Calculated properties

LDA gives Mo4SSeTe6 (space group P3m1) (-1.6% biaxial strain in the (0001) plane) an energy relative to the unstrained cell of 7.344 meV/atom and a mean in-plane stress, positive in tension of -3.220 GPa. LDA predicts that AsB4P2Sb (space group #25) (uniaxial strain ∥ [001]: -1%) has an energy relative to the unstrained cell of 1.092 meV/atom and a uniaxial stress, positive in tension of -2.550 GPa. PBEsol predicts that Cd2SeTe (space group P-4m2) has a density of 5.749 g/cm³, a mean distance to the nearest neighbour of 2.695 Å, a lattice constant a of 4.457 Å, a lattice constant c of 6.273 Å and a shortest distance from Cd to another atom of 2.664 Å. r2SCAN predicts that Mg2Cd3Sn3O8 (space group C2) has a hole mass (harmonic mean over directions) of 0.937 m_e.